Simulation summary

When BaSrV4Mo2O16 (C2/m) is calculated with SevenNet-0 (machine-learned potential) (remark: doubtful: the cell and its end members may not have kept one structure), the enthalpy of mixing ΔH_mix from the P-3m1 end members BaV2MoO8 and SrV2MoO8 is -1.156 meV/atom.